DFT results

[r2SCAN+rVV10] 1L GaTe/ZrSiS: unrelaxed W_sep = 0.289 J/m², interlayer distance = 3.285 Å, work function Φ of the contact = 4.808 eV, sheet-induced vacuum level shift = -0.123 eV
[r2SCAN+rVV10] Fe(110) on C-ended MoC(0001) (tungsten carbide structure): reversible work per unit area to separate the interface into two free surfaces = 6.72 J/m², interfacial work of adhesion (bounded above by 2γ of the metal) = 5.68 J/m², Young's contact angle = 0 °, interfacial distance = 1.24 Å
[HSE06] I4̄2d ZnSnP₂(110)/P4̄m2 AlInAs₂(112) [zincblende (110)] heterojunction, fit 4 (remark: not checked against measurements): valence-band edge of ZnSnP₂ above that of AlInAs₂ = -0.19 eV, conduction-band edge of ZnSnP₂ above that of AlInAs₂ = 0.12 eV
[r²SCAN] interstitial H at the C49-TiSi₂(010)/Si₀.₅Ge₀.₅(001) interface, 0.81×10¹⁴ per cm² (remark: an idealized interface; this method failed its lab check): interface segregation energy with respect to a bulk-like site in Si₀.₅Ge₀.₅ = -1.69 eV, segregation energy from bulk C49-TiSi₂ = -1.00 eV, n-type SBH modulation by the interfacial dopant, relative to the undoped contact = 0.02 eV
[r2SCAN+rVV10 with HSE06 band edges] CuZn(110) coating on ZnO(112̄0): Ec − EF at the interface = 0.30 eV
[r2SCAN with HSE06 band edges] crystalline Ta₃Ir/amorphous Al₂O₃ interface, with 2 interfacial O atoms per nm² (remark: a learned potential made the glass; doubtful): EF − Ev at the interface = 4.066 eV
[r2SCAN+rVV10] Fm3̄m LuS(100) on a P6₃/mmc GaSe(0001) substrate (remark: this method failed a lab check: work of separation): work per unit area to separate the interface into two free surfaces = 0.60 J/m²
[r2SCAN+rVV10 with HSE06 band edges] P63mc InN(10-10) on Fm-3m SrO(100): valence-band edge of InN above that of SrO = 1.16 eV, conduction-band edge of InN above that of SrO = -2.93 eV
[r2SCAN+rVV10 with HSE06 band edges] P6₃/mmc Re(0001)/Pnma Sr₃SiO(100) stack (remark: this method failed a lab check: a barrier's change between two metals on one substrate): Ec − EF at the interface = 0.64 eV, EF − Ev at the interface = 0.04 eV
[r2SCAN+rVV10] bilayer TaIrTe4: layer-breathing force constant per unit area (Kz) = 54.6 GPa/nm, tangential stiffness = 19.8 GPa/nm, vdW gap between facing atomic planes = 2.782 Å
[r²SCAN] phosphorus replacing germanium at the interface between NiGe(010) and Ge(001), 0.78×10¹⁴ per cm² (remark: the Fermi level reaches a band edge; an idealized interface; this method failed its lab check): n-type SBH modulation by the interfacial dopant, relative to the undoped contact = -0.01 eV
[r²SCAN] ScB₂/4H-SiC(0001̄): interface energy per unit area = 0.77 J/m²